DFT results

According to r2SCAN with HSE06 band edges, monoclinic Bi2Te2O5(TeO3)2 has a p type limit above valence band of 1.56 eV and a n type limit below conduction band of 1.32 eV. At the DFT-r2SCAN level, Ga and Hf on each other's sites in HfGa2 (space group I41/amd) (charge: 0) shows an energy to exchange two nearby atoms of 2.45 eV.